Calculated properties

Compound, Symmetry, System, Functional, Remark, Result
a-In–Ga–Zn–O with cation ratio In:Ga:Zn = 1:2:1, -, "O atom (neighbours Zn at 1.92 Å (which has 4 O), Ga at 1.95 Å (5 O), In at 2.19 Å (5 O), In at 2.22 Å (6 O)), quenched structure 3, no defects, broadening of 1 eV, energy axis shifted so the ZnO peak matches experiment", r²SCAN with half a core hole, not checked against measurements; a learned potential made the glass, peak cross-section of the O K-edge absorption (1st of 3 peaks) 1.04 Mb; peak cross-section of the O K-edge absorption (2nd of 3 peaks) 0.57 Mb; peak cross-section of the O K-edge absorption (3rd of 3 peaks) 1.13 Mb
β-Si3N4(0001) surface with 6.0 NH2/nm² and 6.0 NH/nm², -, "reaction Hf-N-H* + SiH2Cl2 → Hf-N-SiH2Cl* + HCl (next cycle's ligand exchange; following N-H* + HfCl4 → N-HfCl3* + HCl and then N-HfCl3* + NH3 → N-HfCl2(NH2)* + HCl and then N-HfCl2(NH2)* + NH3 → N-HfCl(NH2)2* + HCl and then N-HfCl(NH2)2* + NH3 → N-Hf(NH2)3* + HCl; the grafted Hf is bonded to one N and two NH2 of the surface), surface cell area 1.50 nm²", RPBE//r²SCAN+rVV10, not checked against measurements; other bonds change too, "reaction energy (from the separated reactants to the separated products) 0.21 eV; reaction energy (from the separated reactants to the adsorbed products, before desorption) -0.16 eV; desorption energy of the gaseous product 0.37 eV"
ferroelectric Pca2_1 Hf0.5Zr0.5O2(001) film sandwiched between Ti-terminated TiN(111) electrodes under short-circuit conditions, -, "8 cation layers thick, ordered alloy, rock-salt TiN strained to match the film, abrupt interfaces, single domain, polarization referenced to cubic fluorite, 1/2 extra N per outermost cation at the top interface, polarization pointing away from that interface", TASK on r²SCAN+rVV10 geometries, not checked against measurements; the film became distorted at an interface; the reference film became distorted at an interface, shift of the top interface's electron barrier from the stoichiometric interface's 0.28 eV
amorphous SiO2 surface bearing 4.1 OH groups per nm², -, "MoO2Cl2 adsorbed on a full inhibitor layer of trimethoxy(phenyl)silane (bound by SiPh(OMe)3 + H* → SiC8H11O2* + CH4O; 2.1 per nm²), less one molecule per cell,, 1.45 nm² surface unit cell", r²SCAN+rVV10, not checked against measurements; one patch of a glass that a learned potential made; the reference layer relaxed to a lower form; the slab has a lower form, molecular adsorption energy (negative if bound) -0.96 eV
"Ru(0001), with a quarter layer of O in hcp hollows (2×2)", -, "Xe atom (bonded to Ru of the surface) of reacted XeF2 (split into Xe (on Ru) and 2 × F (on Ru)), coverage 0.99 per nm²", PBEsol ΔSCF on r²SCAN+rVV10 geometries, "its lab check passed, but had no case like this; other products may be lower", "core-level Xe 3d5/2 binding energy (from the Fermi level, calibrated to one measured line) 669.86 eV"
gaseous NbH4⁺, -, "rearranged, cation of: niobium tetrahydride", ωB97M-V//ωB97X-D3(BJ), -, ground-state spin multiplicity 3
vitreous Si4O5N2, -, "one NH3 molecule, bottleneck geometry for a single cell: centre to nearest atom of the empty glass 1.67 Å, ring composition 6 Si, 1 N and 5 O, shortest guest–glass separation H···O 1.78 Å", r²SCAN+rVV10, a learned potential made the glass, length of the hop over the barrier 7.4 Å; largest net move of an atom of the glass in the hop over the barrier 0.3 Å; barrier of that single hop from its shallower side (at coarser settings) 1.29 eV; barrier of that single hop from its deeper side (at coarser settings) 1.66 eV
"two-step (AB) thermal ALD of Ir on single-crystal Ir(111), A = Ir(CH2CHCH2)3, B = CH3CH2OH", -, "doses: 10 Pa for 2 s then 100 Pa for 10 s, with 5 s purges", a mean-field microkinetic model on RPBE//rev-vdW-DF2 (worse than guessing on published processes), "this model missed its lab check; the precursor already loosens a ligand as it lands; the model has no sink for the precursor's carbon, so any that stays limits growth; no growth of Ir; that may be false, as this functional puts deposition too far uphill", net Ir growth per cycle (100 °C) 0.00 atoms/nm²; net Ir growth per cycle (200 °C) 0.00 atoms/nm²; net Ir growth per cycle (300 °C) 0.00 atoms/nm²; net Ir growth per cycle (400 °C) 0.00 atoms/nm²
GaAs, "F-43m, cubic", "ordered alloy with yttrium at a site fraction x = 1/8 on the gallium sublattice, electrically neutral F-43m cell of Ga7YAs8, tensile test along [111], fully relaxed apart from the imposed strain", r2SCAN meta-GGA, -, "transverse strain (perpendicular to the load and to [1-10], at 13.8% tensile strain) -2.6 %; transverse strain (perpendicular to the load and to [1-10], at 15% tensile strain) -2.7 %"
*Al(CH3)3F → *Al(CH3)2F + *CH3 on the Al-terminated (100) facet of RuAl, -, -, RPBE//rev-vdW-DF2, this method puts whole depositions too far uphill, reaction energy (each species adsorbed separately) -0.45 eV
a-In–Ga–Zn–O with cation ratio In:Ga:Zn = 1:3:2, -, "O atom (bonded to 2 Ga; 2.73 Å from the defect) at an O vacancy (charge 0; the missing O was bonded to 2 Ga and 1 Zn; nearest metals Ga at 1.6 Å, Ga at 1.7 Å, Zn at 1.8 Å, Ga at 3.7 Å and Zn at 3.9 Å)", HSE06 on r²SCAN geometries, such values missed their lab check; a learned potential made the glass, quadrupole coupling C_Q of ¹⁷O -5.58 MHz
gas-phase ion-pair formation e⁻ + AlCpH → AlH⁺ + Cp⁻ + e⁻, -, -, CCSD(T)//ωB97X-D3(BJ), not checked against measurements, thermochemical threshold energy at 0 K 8.56 eV
gas-phase reaction Sn(OtBu)4 + H2S → Sn(OtBu)3(SH) + tBuOH, -, -, ωB97M-V//PBE0-D3(BJ), not checked against measurements, reaction enthalpy at 298 K -21.5 kJ/mol; Gibbs energy of reaction at 298 K and 1 bar -36 kJ/mol; Gibbs energy of reaction at 500 K and 1 bar -48 kJ/mol; Gibbs energy of reaction at 700 K and 1 bar -60 kJ/mol
reaction B2Br4(g) + e⁻ → BBr2BBr(g) + Br⁻(g), -, parent molecule: diboron tetrabromide, B2GP-PLYP-D3(BJ)//ωB97X-D3(BJ), not checked against measurements, thermochemical threshold energy at 0 K 0.65 eV
a-In–Ga–Zn–O with cation ratio In:Ga:Zn = 3:1:1, -, "O atom (bonded to 1 In, 1 Ga and 2 Zn; 3.01 Å from the defect) at interstitial H (charge -1; as a hydroxyl; nearest metals Zn at 2.3 Å, Zn at 2.5 Å, In at 2.5 Å, In at 2.8 Å and Ga at 3.0 Å)", LAK on r²SCAN geometries, "such values missed their lab check; a learned potential made the glass; metals trap two of the electrons, and in HSE06 such forms are almost never as stable as charge +1; includes a lasting rearrangement of the glass", quadrupole coupling C_Q of ¹⁷O -2.75 MHz
interstitial F at the Σ11 (113)[1-10] symmetric tilt grain boundary in L12 Al3Sc, -, A = 1.11 nm² per solute, RPBE, not checked against measurements, Rice-Wang change in the work of separation per solute atom (negative if embrittling) (solute left where the cleavage finds it) -1.67 eV
amorphous HfO2 with 6.7 OH per nm², -, "intact adsorbed AlEt3, coverage 0.84 per nm²", r²SCAN on r²SCAN+rVV10 geometries, "one small patch, and a learned potential made the glass", shift of the vacuum level by the adsorbate (relative to the adsorbate-free surface) 0.67 eV
added Al atom in a-SiCN:H (H content 39 at.%), -, "charge state q = 0, lowest-energy site per supercell, averaged over supercells", DD-PBE0 on r²SCAN geometries, not checked against measurements; the glass is a bond-switching model; charge or spin leaves the guest in some cells, solution energy (against a free Al atom) -2.57 eV
post-reaction complex for the gas-phase ligand metathesis TiF4 + Zn(C2H5)2 → Ti(C2H5)F3 + Zn(C2H5)F, -, calculated as a singlet, r²SCAN-D4//ωB97X-D3(BJ), not checked against measurements, enthalpy at 298 K relative to the separated reactants -28.3 kJ/mol
free pair of neutral calcium and lutetium atoms, -, "lowest electronic state obtained, classical binary collision, repulsive part of the potential only, energy in the centre-of-mass frame", scalar-relativistic Hartree-Fock, not checked against measurements, momentum-transfer cross section (at 100 eV) 4.49 Å²; momentum-transfer cross section (at 300 eV) 2.65 Å²; momentum-transfer cross section (at 1000 eV) 1.41 Å²; momentum-transfer cross section (at 3000 eV) 0.738 Å²
"a-InGaZnO4 (low density, 5.24 g/cc)", -, "Ga atom (bonded to 4 O; 3.17 Å from the defect) at an O vacancy holding two H (charge +2; as one H on metal and a hydroxyl; the missing O was bonded to 2 In and 1 Ga; nearest metals Ga at 1.8 Å, In at 2.3 Å, In at 2.4 Å, Ga at 3.2 Å and In at 3.4 Å)", LAK on r²SCAN geometries, "such values missed their lab check; a learned potential made the glass; the sign means little, as η is near 1", quadrupole coupling C_Q of ⁷¹Ga 15.8 MHz
alpha-Ge, -, "defect pair of a substitutional N dopant and a substitutional Si dopant (N(Ge)–Si(Ge)), spin state with total moment 1 μB for defect charge 0 and 0 μB for defect charge -1", DD-r²SCAN, -, transition level above valence band (0/-1) 0.28 eV; transition level below conduction band (0/-1) 0.43 eV
α-Ga2O3, -, "substitutional Al on the Ga site (Al(Ga)), neutral defects, 1 × 10²⁰ cm⁻³, 300 K, RTA", PBEsol (partly with r²SCAN force constants) + T-matrix and Boltzmann transport, the same calculation in r2SCAN missed its lab check, phonon frequency (below which 50% of the heat is carried) 2.5 THz; phonon mean free path (below which 50% of the heat is carried) 67 nm
As in place of one Ti atom 1.3 Å below the Al-terminated γ-TiAl(110) surface, -, indices of the four-atom cell, BEEF-vdW on rescaled rev-vdW-DF2 geometries, the same calculation in rev-vdW-DF2 missed its lab check on pure metals, "substitution energy (As taken from gaseous AsH3 minus 3/2 H2, Ti returned to solid Ti) -0.98 eV; segregation energy (from the like site 4.2 Å deep, negative if this site is favored) -0.50 eV"